DFT results

formula & symmetry & theory & hole conductivity effective mass (directional harmonic mean) [m_e] \\
\hline
MgZnGe2As4 & Pc & rev-vdW-DF2 & 0.094 \\